Simulation summary

When PtNiGeSi (Pmn2_1, orthorhombic) is calculated with PET-OMat-S (machine-learned potential), the ΔEf is -0.46 eV atom⁻¹.